Simulation summary

The reaction PH3(g) → PH2* + H* (dissociative adsorption) at the two atoms of one dimer (bare As and bare As) on clean GaAs(001)-c(4×4)β surface (central dimer of the block, 1.28 nm² surface cell) was studied in r2SCAN+rVV10 (remark: other bonds change too), where its P-As bond length of the newly formed bond in the product equals 2.42 Å and its H-As bond length of the newly formed bond in the product equals 1.51 Å.